First-principles data

hexagonal Gd2O3 [P-3m1] | GGA-PBEsol | length of lattice vector a 3.702 angstrom | c-axis length 5.835 angstrom | ρ 8.691 g/cm³ | average nearest-neighbor distance 2.297 angstrom | min. internuclear distance 2.227 angstrom; vs experiment: Gd2O3 (phase not stated): density = 7.41 g/cm³ (theoretical (fully dense))
SnAl3Sr2 [R-3m], Si-for-Al substitution, 1 in every 12 substituted | GGA-PBEsol | density of states N(E) averaged over approximately E_F ± 0.4 eV 0.416 states/eV per atom
Ga2AgLa2 [P4/mbm], (100) facet, 10.6 Å thick layer | r²SCAN | work function 2.99 eV
α-Mg2C3, O-for-C substitution (5-fold site), x_O = 8.33% | GGA-PBEsol | calculated largest gap near E_F 1.448 eV | calculated HOMO-LUMO energy gap ΔE_HL 1.448 eV
stannite-type SnZnCu2Se4 | HSE | calculated HOMO-LUMO energy gap ΔE_HL 0.750 eV
WPtNi [I4mm], (110) surface, 5.8 Å film | vdW-DF-C09 (remark: doubtful: it includes the strain energy of another functional's geometry) | surface energy 3.33 J m⁻²
rocksalt TaC, S-for-C substitution, 1 in every 27 substituted | HSE | density of states N(E) averaged over approximately E_F ± 0.4 eV 0.273 states/eV per atom
Co5Rh3 [I-4m2] | r²SCAN | density of states N(E) averaged over approximately E_F ± 0.4 eV 0.823 states/eV per atom | electron spin polarization in an energy window around E_F -58.30 % | highest spin magnetic moment among all atomic sites 2.180 μ_B
Co3Si [Cmcm], (001) facet, 7.3 Å thick layer | HSE (remark: doubtful: the cells may be in different spin or electronic states, so their differences needn't come from the stated change) | work function 4.50 eV
GaV6N [R-3] | r²SCAN | length of lattice vector a 7.250 angstrom | c-axis length 6.635 angstrom | ρ 6.423 g/cm³ | average nearest-neighbor distance 2.059 angstrom | mean interatomic distance between gallium and its 12 nearest neighbouring atoms 2.681 angstrom
NaH4AsO5 [P21/m], N-for-O substitution (next to 1 As and 3 H), x_N = 5% | HSE (remark: doubtful: the cells may differ in a second way, such as a distortion that only some of them made, so their differences needn't come from the stated change) | calculated largest gap near E_F 4.111 eV | calculated HOMO-LUMO energy gap ΔE_HL 1.447 eV | highest spin magnetic moment among all atomic sites 0.549 μ_B
CuAu-ordered InCuS2, Mn-for-Cu substitution, 1 in every 8 substituted | r²SCAN | substitution energy -0.10 eV